1. Al3Cu2PtZr3 [P-62m]: r2SCAN bulk modulus B_0 142 GPa
2. C2In2TiV3 [P3m1]: r2SCAN bulk modulus B_0 140 GPa
3. neodymium pyrosilicate [P21/c]: r2SCAN bulk modulus B_0 111 GPa
4. Ga5PtRh4 [P4/mmm]: r2SCAN bulk modulus B_0 205 GPa
5. La2IrPdP2 [P-6m2]: r2SCAN bulk modulus B_0 120 GPa
6. Ba2PdPt3Al4 [P-4m2]: r2SCAN bulk modulus B_0 85 GPa
7. O2Ti5 [C2/c]: r2SCAN bulk modulus B_0 177 GPa
8. Bi2Cu2LaO4S2 [I4/mmm]: r²SCAN+rVV10 bulk modulus B_0 78 GPa